Relaxed structures from a DFT study of an O vacancy near the interface of amorphous Al2O3 on monolayer WSe2

They can include metastable forms and reference structures, such as a clean host or a free molecule. Learned potentials proposed many of the starting structures, and made any amorphous part.

A periodic cell (Al64H8O99Se32W16, charge +2), relaxed in HSE06+D3(BJ):
219
Lattice="13.1978 0 0 0 11.4296 0 0 0 19.3007" pbc="T T T"
Se 3.977 0.933 1.601
Se 7.29 0.935 1.623
Se 2.31 3.768 1.624
Se 5.631 3.764 1.629
Se 0.656 6.624 1.643
Se 3.975 6.605 1.586
Se 7.291 6.613 1.609
Se 2.312 9.486 1.589
Se 5.628 9.496 1.578
Se 8.935 9.503 1.616
Se 12.216 9.509 1.632
Se 0.669 0.926 1.677
Se 10.576 0.938 1.677
Se 8.927 3.782 1.679
Se 12.208 3.804 1.693
Se 10.58 6.65 1.707
W 3.976 8.524 3.219
W 7.267 8.532 3.239
W 5.625 11.4 3.249
W 0.68 2.845 3.314
W 3.966 2.825 3.277
W 7.272 2.821 3.302
W 10.572 2.838 3.34
W 2.337 5.672 3.266
W 5.627 5.681 3.262
W 8.91 5.686 3.316
W 12.226 5.686 3.337
W 0.674 8.548 3.268
W 10.575 8.568 3.3
W 2.349 11.388 3.256
W 8.911 11.394 3.291
W 12.225 11.39 3.312
Se 0.71 0.912 4.924
Se 3.984 0.91 4.917
Se 7.252 0.906 4.935
Se 5.61 3.783 4.933
Se 0.709 6.647 4.925
Se 3.982 6.639 4.899
Se 7.248 6.656 4.927
Se 2.358 9.473 4.886
Se 5.603 9.481 4.874
Se 8.883 9.476 4.91
Se 12.239 9.491 4.95
Se 10.562 0.903 4.962
Se 2.34 3.788 4.952
Se 8.901 3.78 4.975
Se 12.234 3.783 4.992
Se 10.563 6.665 4.961
H 1.459 7.397 7.05
H 1.805 10.965 7.06
H 9.606 6.228 7.389
O 12.405 0.567 7.675
H 7.449 8.503 7.652
O 9.749 10.241 7.721
O 6.971 9.333 7.796
O 1.536 10.49 7.849
O 1.44 2.249 7.946
O 9.502 5.432 7.911
Al 10.673 0.377 7.956
O 1.374 7.543 8.005
O 4.239 7.47 8.145
O 9.137 1.091 8.163
O 6.887 6.102 8.151
O 6.658 0.45 8.345
O 11.695 3.203 8.325
O 7.101 3.38 8.25
O 12.077 5.979 8.33
O 12.195 8.946 8.335
Al 8.066 10.86 8.313
O 4.31 1.898 8.395
Al 13.009 2.151 8.449
O 4.408 4.694 8.521
Al 5.341 8.895 8.509
Al 5.407 3.262 8.632
O 4.265 10.272 8.65
Al 13.049 10.542 8.579
Al 12.908 7.361 8.709
Al 10.963 4.711 8.78
Al 7.989 4.936 8.755
Al 5.382 6.265 8.89
Al 5.084 0.388 8.993
Al 8.289 2.31 9.002
Al 10.619 9.424 9
Al 2.645 1.979 9.085
Al 2.756 7.3 9.08
Al 2.483 10.258 9.387
O 9.355 3.665 9.463
O 11.381 11.001 9.613
O 9.826 8.171 9.835
O 2.362 5.826 9.944
O 5.938 7.965 9.851
O 2.725 0.455 10.042
O 0.746 10.079 10.043
O 8.386 10.422 10.049
O 13.169 1.706 10.235
Al 3.631 4.559 10.167
O 2.902 8.651 10.244
O 2.525 3.14 10.465
O 5.369 3.321 10.477
O 0.149 7.386 10.468
O 7.804 1.751 10.571
O 7.674 4.969 10.621
O 10.694 5.436 10.63
O 5.101 0.63 10.743
O 4.948 5.827 10.659
Al 8.548 8.868 11.001
Al 11.951 0.68 11.101
Al 1.015 5.946 11.141
Al 9.294 4.349 11.168
Al 10.71 7.19 11.242
Al 8.588 0.259 11.322
O 0.107 4.404 11.295
Al 13.194 9.15 11.348
Al 6.224 1.801 11.436
Al 0.93 2.724 11.504
Al 6.13 4.683 11.481
Al 5.744 7.598 11.52
O 10.242 0.879 11.608
Al 3.533 0.597 11.676
O 11.488 8.779 11.698
O 9.062 7.351 11.875
Al 2.996 8.668 12.027
O 6.947 8.834 12.011
O 10.469 3.426 12.156
Al 11.753 4.67 12.169
O 12.584 10.785 12.254
O 7.11 0.391 12.41
O 9.139 9.988 12.401
O 3.599 10.348 12.447
O 1.815 1.037 12.525
O 12.498 1.79 12.648
O 6.55 3.244 12.626
O 1.92 6.237 12.579
O 6.427 6.244 12.611
O 1.306 8.869 12.554
O 11.641 6.416 12.652
O 4.354 7.711 12.655
O 4.254 1.854 12.866
Al 10.895 9.986 13.004
O 1.792 3.446 13.129
O 8.732 5.001 13.113
Al 8.115 6.627 13.078
Al 10.588 1.868 13.185
O 4.376 4.728 13.163
Al 0.275 0.487 13.463
Al 7.718 9.496 13.462
O 8.725 2.126 13.729
Al 2.593 5.095 13.664
Al 7.909 3.677 13.85
O 12.262 4.268 13.849
Al 4.993 6.36 13.791
Al 2.72 1.968 13.878
O 10.695 0.055 14.007
Al 7.515 0.877 13.997
Al 5.196 3.109 13.959
Al 3.887 10.375 14.185
Al 11.758 7.066 14.259
O 8.064 7.931 14.28
Al 1.097 8.965 14.278
Al 0.496 3.531 14.445
O 10.957 8.702 14.351
O 0.399 10.534 14.723
O 7.865 10.744 14.703
O 3.149 0.455 14.838
O 6.243 1.695 14.914
O 0.827 1.819 14.878
O 6.532 4.196 14.873
O 0.156 7.629 14.938
O 2.761 9.123 14.889
O 5.346 9.973 14.922
O 10.943 2.289 15.011
O 3.749 3.033 15.122
O 3.596 6.057 15.096
O 1.583 4.755 15.181
O 5.938 6.983 15.222
Al 11.194 4.069 15.29
O 11.077 5.948 15.453
Al 10.445 0.604 15.668
O 9.457 4.174 15.929
Al 7.592 7.575 15.98
Al 10.5 8.954 16.075
Al 3.367 4.366 16.221
O 12.796 3.615 16.253
O 8.702 1.276 16.379
Al 4.675 6.708 16.365
Al 2.768 0.439 16.5
O 12.003 0.422 16.521
Al 6.869 1.574 16.548
O 9.397 7.703 16.532
Al -0.001 10.515 16.535
O 9.752 10.466 16.479
Al 8.016 10.568 16.482
Al 13.142 1.79 16.574
Al 6.615 4.646 16.569
Al 9.639 5.926 16.647
Al 2.941 9.106 16.687
Al 5.487 9.915 16.658
O 7.75 5.954 16.756
Al 0.097 7.787 16.758
O 7.081 9.059 16.809
Al 0.841 4.78 16.9
O 12.063 9.062 16.873
O 4.927 5.06 17.006
O 1.258 9.136 17.046
O 1.188 0.494 17.111
Al 9.055 2.896 17.065
O 4.344 8.209 17.14
O 3.782 10.632 17.137
O 6.524 11.41 17.14
O 7.235 3.13 17.313
O 2.266 3.996 17.488
O 0.375 6.302 17.474
O 10.321 5.384 18.148
O 12.759 2.245 18.336
O 10.296 2.818 18.255
H 11.753 2.406 18.414
H 10.438 3.784 18.454
H 10.537 6.005 18.845
H 13.058 1.641 19.034

A periodic cell (Al64H8O99Se32W16, charge +2), relaxed in HSE06+D3(BJ):
219
Lattice="13.1978 0 0 0 11.4296 0 0 0 19.3007" pbc="T T T"
Se 0.757 0.912 1.645
Se 4.051 0.925 1.594
Se 7.366 0.928 1.61
Se 2.392 3.76 1.616
Se 5.708 3.758 1.616
Se 0.738 6.622 1.631
Se 4.053 6.601 1.577
Se 7.368 6.606 1.595
Se 2.39 9.486 1.583
Se 5.703 9.49 1.566
Se 9.013 9.493 1.601
Se 12.294 9.502 1.619
Se 10.653 0.925 1.658
Se 8.999 3.779 1.665
Se 12.288 3.799 1.69
Se 10.655 6.644 1.665
W 4.053 8.519 3.211
W 7.344 8.526 3.224
W 5.702 11.392 3.237
W 0.765 2.824 3.301
W 4.047 2.818 3.267
W 7.348 2.816 3.289
W 10.643 2.825 3.319
W 2.414 5.665 3.256
W 5.706 5.673 3.25
W 8.997 5.684 3.296
W 12.299 5.692 3.317
W 0.754 8.543 3.257
W 10.652 8.551 3.282
W 2.42 11.386 3.252
W 8.99 11.386 3.275
W 12.309 11.389 3.293
Se 0.782 0.905 4.921
Se 4.064 0.905 4.907
Se 7.332 0.898 4.921
Se 10.637 0.895 4.944
Se 2.417 3.778 4.94
Se 5.69 3.778 4.923
Se 0.783 6.64 4.912
Se 4.061 6.632 4.888
Se 7.331 6.648 4.91
Se 10.641 6.658 4.949
Se 2.433 9.468 4.879
Se 5.682 9.475 4.862
Se 8.963 9.466 4.894
Se 12.313 9.487 4.931
Se 8.981 3.776 4.957
Se 12.309 3.776 4.964
H 1.436 7.397 7.048
H 1.803 10.922 7.043
H 9.586 6.248 7.378
H 7.432 8.537 7.649
O 12.396 0.585 7.68
O 9.731 10.266 7.727
O 6.953 9.363 7.81
O 9.482 5.457 7.905
O 1.527 10.495 7.857
Al 10.661 0.401 7.956
O 1.422 2.281 7.955
O 1.351 7.558 8.001
O 9.125 1.116 8.163
O 7.08 3.406 8.248
O 6.865 6.129 8.156
O 4.22 7.494 8.152
O 11.672 3.219 8.326
O 12.058 5.996 8.338
O 12.175 8.967 8.341
Al 8.051 10.889 8.318
O 6.647 0.488 8.362
O 4.292 1.92 8.401
Al 12.991 2.174 8.451
O 4.389 4.718 8.525
Al 5.325 8.915 8.521
Al 5.388 3.285 8.632
Al 13.037 10.559 8.579
Al 12.887 7.381 8.71
O 4.253 10.295 8.666
Al 10.94 4.729 8.775
Al 7.97 4.961 8.75
Al 5.361 6.288 8.897
Al 5.069 0.414 9.004
Al 8.265 2.331 8.997
Al 10.6 9.449 9.006
Al 2.627 2 9.09
Al 2.732 7.322 9.079
Al 2.468 10.279 9.398
O 9.332 3.69 9.456
O 11.364 11.025 9.617
O 9.804 8.197 9.84
O 2.338 5.847 9.942
O 5.915 7.982 9.864
O 2.706 0.477 10.05
O 0.728 10.105 10.049
O 8.365 10.448 10.056
O 13.148 1.733 10.242
Al 3.608 4.582 10.167
O 2.88 8.668 10.251
O 2.507 3.163 10.471
O 5.356 3.342 10.477
O 0.129 7.411 10.469
O 7.791 1.784 10.577
O 7.656 4.995 10.62
O 10.671 5.458 10.633
O 4.923 5.845 10.67
O 5.08 0.66 10.754
Al 8.526 8.893 11.006
Al 11.93 0.703 11.104
Al 0.994 5.971 11.14
Al 9.273 4.367 11.163
Al 10.688 7.213 11.244
Al 8.567 0.286 11.326
O 0.087 4.43 11.304
Al 6.209 1.83 11.437
Al 13.173 9.174 11.35
Al 0.913 2.748 11.503
Al 6.116 4.705 11.478
Al 5.721 7.618 11.534
O 10.222 0.899 11.612
Al 3.511 0.62 11.687
O 11.467 8.802 11.7
O 9.041 7.375 11.881
Al 2.971 8.678 12.036
O 6.925 8.853 12.021
O 10.445 3.444 12.15
Al 11.726 4.693 12.168
O 12.562 10.808 12.258
O 7.088 0.421 12.411
O 9.116 10.009 12.407
O 1.79 1.057 12.531
O 3.578 10.364 12.451
O 6.52 3.273 12.634
O 1.909 6.271 12.573
O 6.404 6.261 12.622
O 1.281 8.892 12.561
O 12.473 1.813 12.659
O 11.623 6.439 12.654
O 4.334 7.73 12.677
O 4.221 1.886 12.879
Al 10.874 10.011 13.003
O 1.768 3.469 13.129
O 8.711 5.021 13.116
Al 8.095 6.646 13.083
Al 10.562 1.892 13.186
O 4.342 4.753 13.192
Al 0.251 0.508 13.468
Al 7.7 9.511 13.471
O 8.696 2.151 13.731
Al 2.56 5.119 13.663
Al 4.976 6.376 13.812
Al 2.687 1.988 13.89
Al 7.882 3.703 13.855
O 12.221 4.281 13.852
O 10.671 0.079 14.007
Al 7.488 0.9 14.001
Al 5.164 3.132 13.97
Al 3.868 10.388 14.188
Al 11.735 7.09 14.26
O 8.042 7.946 14.29
Al 1.074 8.993 14.285
Al 0.461 3.547 14.433
O 10.938 8.727 14.352
O 0.379 10.56 14.731
O 7.836 10.765 14.705
O 3.134 0.472 14.837
O 6.21 1.717 14.915
O 0.812 1.847 14.884
O 6.508 4.223 14.884
O 0.133 7.655 14.947
O 2.737 9.142 14.899
O 5.322 9.98 14.931
O 10.903 2.314 15.019
O 3.713 3.058 15.149
O 1.516 4.812 15.148
O 3.573 6.07 15.14
O 5.927 6.988 15.247
Al 11.16 4.09 15.295
O 11.055 5.968 15.45
Al 10.424 0.625 15.665
O 9.418 4.203 15.928
Al 7.585 7.594 15.998
Al 10.48 8.986 16.075
Al 3.366 4.406 16.242
O 12.773 3.634 16.269
O 8.662 1.287 16.37
Al 4.666 6.729 16.394
Al 2.756 0.456 16.497
O 11.982 0.456 16.512
O 9.388 7.726 16.532
O 9.73 10.494 16.478
Al 7.993 10.598 16.484
Al 13.179 10.553 16.548
Al 6.828 1.592 16.551
Al 13.125 1.813 16.597
Al 6.606 4.673 16.582
Al 9.637 5.953 16.665
Al 2.922 9.127 16.696
Al 5.468 9.929 16.667
Al 0.801 4.855 16.84
O 7.749 5.975 16.798
Al 0.061 7.83 16.762
O 7.068 9.081 16.815
O 12.04 9.107 16.876
Al 9.017 2.905 17.041
O 4.921 5.08 17.036
O 6.493 -0.001 17.144
O 1.178 0.522 17.104
O 1.24 9.152 17.06
O 3.764 10.652 17.142
O 4.328 8.234 17.154
O 7.207 3.145 17.312
O 2.216 4.1 17.483
O 0.224 6.32 17.478
O 10.405 5.437 18.148
O 10.239 2.852 18.249
O 12.634 2.105 18.374
H 11.64 2.356 18.412
H 10.413 3.818 18.425
H 11.221 5.873 18.399
H 13.11 2.663 18.998

A periodic cell (Al64H8O99Se32W16, charge +1, net moment 1 μB), relaxed in HSE06+D3(BJ):
219
Lattice="13.1978 0 0 0 11.4296 0 0 0 19.3007" pbc="T T T"
Se 3.984 0.8 1.613
Se 7.298 0.806 1.628
Se 2.327 3.642 1.633
Se 5.641 3.639 1.633
Se 0.668 6.502 1.647
Se 3.986 6.483 1.595
Se 7.3 6.49 1.615
Se 2.325 9.366 1.601
Se 5.637 9.368 1.59
Se 8.946 9.372 1.621
Se 12.227 9.38 1.637
Se 0.691 0.788 1.66
Se 10.588 0.809 1.666
Se 8.934 3.66 1.673
Se 12.22 3.685 1.707
Se 10.588 6.525 1.681
W 3.985 8.398 3.232
W 7.279 8.407 3.249
W 0.696 2.704 3.313
W 3.981 2.696 3.283
W 7.284 2.697 3.303
W 10.576 2.708 3.331
W 2.347 5.548 3.273
W 5.637 5.554 3.269
W 8.931 5.565 3.312
W 12.23 5.575 3.336
W 0.688 8.422 3.275
W 10.585 8.43 3.302
W 2.352 11.263 3.272
W 5.636 11.271 3.26
W 8.927 11.268 3.29
W 12.241 11.271 3.307
Se 0.714 0.787 4.934
Se 3.997 0.786 4.928
Se 7.27 0.781 4.938
Se 5.625 3.657 4.939
Se 0.716 6.519 4.931
Se 3.993 6.51 4.909
Se 7.265 6.526 4.929
Se 2.365 9.346 4.902
Se 5.614 9.353 4.886
Se 8.901 9.351 4.918
Se 12.247 9.369 4.948
Se 10.572 0.783 4.955
Se 2.35 3.658 4.953
Se 8.916 3.657 4.973
Se 12.242 3.656 4.979
Se 10.572 6.537 4.969
H 1.368 7.426 7.028
H 1.724 11.056 7.075
H 9.532 6.239 7.422
O 12.35 0.607 7.69
H 7.427 8.522 7.722
O 6.946 9.357 7.811
O 9.702 10.281 7.75
O 1.477 10.522 7.833
O 1.39 2.266 7.935
O 9.439 5.441 7.942
Al 10.626 0.412 8.008
O 1.302 7.591 7.98
O 4.198 7.491 8.108
O 9.098 1.139 8.21
O 6.845 6.12 8.157
O 6.613 0.463 8.337
O 7.06 3.393 8.307
O 12.012 6.02 8.342
O 4.274 1.927 8.396
O 11.649 3.246 8.361
O 12.127 8.985 8.356
Al 8.026 10.891 8.352
Al 12.963 2.189 8.464
O 4.376 4.718 8.529
Al 5.296 8.92 8.485
O 4.216 10.296 8.619
Al 12.998 10.574 8.588
Al 5.368 3.286 8.684
Al 12.847 7.401 8.722
Al 10.907 4.75 8.818
Al 7.927 4.959 8.808
Al 5.339 6.296 8.896
Al 5.041 0.408 8.983
Al 2.705 7.324 9.028
Al 10.557 9.465 9.046
Al 2.604 2.01 9.073
Al 8.25 2.339 9.082
Al 2.438 10.281 9.37
O 9.3 3.707 9.528
O 11.342 11.044 9.635
O 5.882 7.99 9.825
O 2.292 5.845 9.865
O 9.768 8.208 9.879
O 2.691 0.48 10.017
O 0.709 10.105 10.037
O 8.372 10.463 10.083
O 13.142 1.747 10.245
Al 3.576 4.607 10.168
O 2.852 8.661 10.204
O 2.475 3.178 10.437
O 5.299 3.347 10.516
O 0.096 7.423 10.472
O 7.737 1.74 10.627
O 5.073 0.624 10.73
O 7.588 5.007 10.663
O 10.639 5.496 10.656
O 4.888 5.875 10.657
Al 11.931 0.721 11.125
Al 0.99 5.979 11.116
Al 8.527 8.94 11.095
Al 9.228 4.429 11.221
O 0.066 4.448 11.289
Al 10.683 7.245 11.272
Al 8.554 0.272 11.391
Al 13.158 9.201 11.364
Al 6.137 1.812 11.489
Al 0.917 2.785 11.498
Al 5.725 7.644 11.498
O 10.221 0.917 11.642
Al 6.014 4.721 11.56
Al 3.501 0.6 11.657
O 11.442 8.846 11.707
O 9.066 7.436 11.964
Al 2.957 8.644 11.992
O 6.895 8.897 11.998
O 10.426 3.473 12.16
Al 11.714 4.717 12.171
O 12.586 10.83 12.243
O 3.565 10.346 12.389
O 7.05 0.382 12.487
O 1.832 1.032 12.525
O 1.995 6.241 12.483
O 1.28 8.874 12.542
O 9.056 10.073 12.472
O 6.568 3.257 12.636
O 6.408 6.328 12.629
O 4.36 7.782 12.628
O 12.506 1.833 12.666
O 11.65 6.467 12.655
O 4.285 1.865 12.828
Al 10.828 10.027 13.03
O 1.808 3.465 13.085
O 4.478 4.736 13.08
O 8.714 5.087 13.115
Al 8.073 6.723 13.129
Al 10.582 1.925 13.201
Al 0.29 0.506 13.453
Al 7.412 9.638 13.548
O 8.725 2.183 13.737
Al 2.607 5.148 13.697
Al 7.917 3.736 13.833
O 12.212 4.271 13.831
Al 4.975 6.443 13.791
Al 2.724 1.954 13.883
Al 5.196 3.176 13.931
O 10.748 0.099 14.028
Al 7.521 0.957 14.031
Al 3.918 10.367 14.11
Al 11.781 7.12 14.26
O 7.88 8.023 14.318
Al 1.151 8.995 14.274
Al 0.489 3.561 14.374
O 10.954 8.742 14.358
O 5.533 9.983 14.634
O 0.453 10.566 14.69
O 3.27 0.44 14.837
O 3.546 6.211 14.837
O 2.844 9.11 14.834
O 7.919 10.861 14.772
O 6.236 1.772 14.935
O 0.915 1.869 14.854
O 6.569 4.255 14.865
O 0.18 7.675 14.922
O 10.908 2.337 15.022
O 3.717 3.086 15.037
O 1.428 4.896 15.052
Al 11.222 4.104 15.317
O 5.854 6.907 15.42
O 11.115 6.007 15.462
Al 10.597 0.664 15.687
O 9.48 4.253 15.939
Al 7.544 7.639 16.044
Al 10.541 9.016 16.086
O 12.807 3.62 16.242
Al 4.403 6.46 16.331
O 8.712 1.325 16.449
Al 5.676 10.175 16.4
O 12.168 0.518 16.512
Al 6.641 4.748 16.539
O 9.395 7.783 16.506
Al 0.135 10.572 16.515
O 9.872 10.564 16.527
Al 8.151 10.764 16.533
Al 3.065 0.504 16.58
Al 6.88 1.719 16.561
Al 0.187 1.836 16.613
Al 2.988 8.976 16.648
Al 3.591 3.581 16.708
Al 0.875 4.853 16.724
Al 9.683 6.009 16.66
Al 0.136 7.829 16.74
O 7.795 6.021 16.837
O 7.114 9.21 16.78
O 12.114 9.115 16.864
O 4.867 4.819 16.984
O 1.302 9.173 16.977
O 3.989 10.434 16.964
O 6.565 0.12 17.122
O 1.394 0.478 17.054
Al 9.105 2.96 17.063
O 7.289 3.248 17.322
O 3.797 7.668 17.328
O 2.071 3.786 17.434
O 0.33 6.304 17.446
O 10.492 5.528 18.142
O 10.367 2.897 18.236
H 11.382 5.874 18.25
O 12.853 2.148 18.388
H 11.872 2.395 18.406
H 10.539 3.857 18.415
H 0.138 2.778 18.933

A periodic cell (Al64H8O99Se32W16, charge +1, net moment 1 μB), relaxed in HSE06+D3(BJ):
219
Lattice="13.1978 0 0 0 11.4296 0 0 0 19.3007" pbc="T T T"
Se 3.987 0.825 1.625
Se 7.295 0.829 1.643
Se 2.323 3.663 1.647
Se 3.984 6.5 1.607
Se 7.298 6.51 1.631
Se 2.323 9.382 1.61
Se 5.636 9.39 1.603
Se 8.943 9.396 1.637
Se 0.681 0.82 1.697
Se 10.584 0.836 1.69
Se 5.638 3.66 1.651
Se 8.935 3.679 1.694
Se 12.219 3.703 1.712
Se 0.668 6.519 1.665
Se 10.591 6.545 1.728
Se 12.226 9.404 1.652
W 3.982 8.416 3.243
W 0.69 2.742 3.333
W 3.975 2.718 3.301
W 7.283 2.717 3.321
W 2.348 5.567 3.289
W 5.635 5.577 3.286
W 8.919 5.581 3.334
W 0.685 8.445 3.29
W 7.277 8.427 3.264
W 10.584 8.463 3.32
W 2.36 11.28 3.28
W 5.633 11.294 3.274
W 8.921 11.29 3.308
W 12.231 11.287 3.329
W 10.58 2.736 3.354
W 12.236 5.583 3.358
Se 0.716 0.809 4.94
Se 3.993 0.805 4.943
Se 0.718 6.541 4.947
Se 3.991 6.532 4.924
Se 7.259 6.549 4.949
Se 2.366 9.367 4.913
Se 5.609 9.373 4.898
Se 8.896 9.373 4.934
Se 7.264 0.802 4.955
Se 10.567 0.805 4.974
Se 2.349 3.682 4.975
Se 5.622 3.678 4.955
Se 8.912 3.677 4.995
Se 12.242 3.678 5.01
Se 10.572 6.56 4.981
Se 12.247 9.389 4.969
H 1.392 7.398 7.042
H 1.714 11.098 7.071
H 9.564 6.225 7.426
O 12.368 0.61 7.686
H 7.447 8.522 7.713
O 9.722 10.29 7.734
O 6.966 9.359 7.782
O 1.481 10.533 7.812
O 1.407 2.281 7.932
O 9.468 5.43 7.95
Al 10.643 0.422 8.004
O 1.326 7.578 7.991
O 6.87 6.111 8.143
O 4.211 7.494 8.095
O 9.114 1.145 8.208
O 6.624 0.458 8.298
O 7.09 3.396 8.314
O 12.04 6.012 8.332
O 12.146 8.98 8.348
Al 8.042 10.897 8.334
O 4.291 1.943 8.384
O 11.664 3.24 8.36
Al 12.983 2.19 8.467
O 4.391 4.725 8.52
Al 5.31 8.932 8.452
O 4.227 10.307 8.582
Al 13.008 10.574 8.584
Al 5.391 3.296 8.671
Al 12.867 7.396 8.725
Al 10.937 4.748 8.833
Al 7.955 4.963 8.814
Al 5.361 6.302 8.871
Al 5.058 0.416 8.953
Al 2.731 7.326 9.039
Al 10.573 9.465 9.027
Al 2.622 2.029 9.07
Al 8.283 2.348 9.093
Al 2.452 10.293 9.338
O 9.334 3.702 9.556
O 11.357 11.04 9.627
O 5.908 8.003 9.787
O 2.34 5.861 9.916
O 9.793 8.212 9.868
O 2.706 0.487 9.996
O 0.728 10.1 10.024
O 8.386 10.464 10.062
O 13.163 1.737 10.239
Al 3.619 4.6 10.179
O 2.879 8.69 10.181
O 2.5 3.179 10.453
O 5.31 3.366 10.506
O 0.113 7.411 10.474
O 7.741 1.73 10.617
O 10.672 5.5 10.65
O 4.934 5.888 10.637
O 5.093 0.626 10.699
O 7.626 5.022 10.659
Al 11.946 0.721 11.117
Al 1.003 5.965 11.13
Al 8.542 8.943 11.077
Al 9.268 4.45 11.241
O 0.085 4.427 11.281
Al 10.701 7.243 11.268
Al 8.574 0.269 11.377
Al 13.176 9.201 11.357
Al 6.148 1.806 11.486
Al 0.925 2.76 11.525
Al 6.057 4.73 11.542
Al 5.739 7.644 11.454
Al 3.522 0.619 11.626
O 10.235 0.944 11.618
O 11.465 8.836 11.714
O 9.077 7.437 11.941
Al 2.988 8.722 11.961
O 6.903 8.901 11.97
O 10.471 3.509 12.213
Al 11.776 4.718 12.21
O 12.601 10.831 12.23
O 9.076 10.081 12.442
O 3.582 10.385 12.383
O 7.069 0.372 12.481
O 1.839 1.062 12.501
O 1.31 8.868 12.522
O 6.593 3.266 12.617
O 1.909 6.183 12.562
O 6.416 6.34 12.607
O 4.353 7.79 12.562
O 12.521 1.834 12.653
O 11.645 6.46 12.666
O 4.316 1.858 12.791
Al 10.835 10.015 13.028
O 1.821 3.47 13.136
O 4.477 4.746 13.058
O 8.718 5.104 13.11
Al 8.078 6.742 13.112
Al 10.601 1.923 13.19
Al 0.299 0.503 13.454
Al 7.39 9.664 13.523
O 8.748 2.193 13.715
Al 2.663 5.11 13.682
Al 4.97 6.482 13.74
Al 7.942 3.748 13.846
Al 2.765 1.935 13.868
Al 5.231 3.171 13.911
O 12.34 4.327 13.883
O 10.748 0.101 14.01
Al 7.554 0.963 14.021
Al 3.913 10.387 14.115
Al 11.77 7.111 14.27
O 7.899 8.053 14.285
Al 1.162 8.958 14.259
O 10.947 8.734 14.36
Al 0.564 3.549 14.479
O 5.542 10.007 14.605
O 0.449 10.531 14.664
O 3.244 0.436 14.831
O 6.556 4.262 14.837
O 3.536 6.262 14.784
O 2.852 9.106 14.814
O 7.935 10.862 14.752
O 0.905 1.832 14.866
O 6.255 1.776 14.895
O 0.184 7.636 14.912
O 10.946 2.339 15
O 3.772 3.038 14.994
Al 11.239 4.103 15.309
O 1.739 4.671 15.309
O 5.829 7.008 15.331
O 11.09 5.992 15.467
Al 10.588 0.663 15.672
O 9.463 4.227 15.893
Al 7.518 7.66 15.995
Al 10.521 9.004 16.088
O 12.826 3.604 16.261
Al 4.411 6.561 16.267
O 8.689 1.338 16.417
Al 3.308 3.904 16.424
Al 5.663 10.182 16.383
O 12.153 0.474 16.49
Al 6.833 1.724 16.542
Al 6.56 4.737 16.514
O 9.369 7.769 16.503
Al 0.129 10.536 16.486
O 9.86 10.562 16.52
Al 8.139 10.774 16.514
Al 3.075 0.56 16.608
Al 0.176 1.781 16.621
Al 9.611 5.986 16.614
Al 2.976 9.005 16.635
O 7.719 6.022 16.743
Al 0.13 7.796 16.735
O 7.104 9.219 16.758
Al 0.847 4.759 16.947
O 4.775 4.899 16.864
O 12.101 9.079 16.853
O 3.984 10.44 16.935
O 1.288 9.147 16.952
O 6.559 0.121 17.107
O 1.369 0.43 17.06
Al 9.063 2.97 17.056
O 7.242 3.256 17.302
O 3.809 7.715 17.318
O 0.38 6.299 17.462
O 2.093 3.739 17.615
O 10.257 5.423 18.13
O 10.34 2.835 18.212
O 12.841 2.214 18.358
H 11.842 2.364 18.388
H 10.492 3.787 18.438
H 10.472 6.04 18.83
H 13.115 1.611 19.066
